First-principles data

Ag8SbAs2 [C2/m] / r2SCAN meta-GGA / mean nearest-neighbour (NN) distance of arsenic for a coordination number of 8: 2.726 Å